Calculated properties

Q: What does RPBE//rev-vdW-DF2 give for the reaction CH3CH2OH* → CH3CH2O* + H* on Ir(111) precovered with 11.6 F per nm² (1.03 nm² cell) (remark: any barrier to entering the layer is left out)?
A: The energy of the activated complex relative to the reactant in the gas phase is 0.61 eV.

Task: estimate the r2SCAN+rVV10//rev-vdW-DF2 result for the reaction HCl* → Cl* + H* on Si-terminated tetragonal MoSi2(112) precovered with 3.2 CH per nm² (surface cell area 1.24 nm²) (remark: the same calculation in rev-vdW-DF2 missed its lab check on clean surfaces' barriers; any barrier to entering the layer is left out).
Answer: energy of the activated complex relative to the reactant in the gas phase -0.23 eV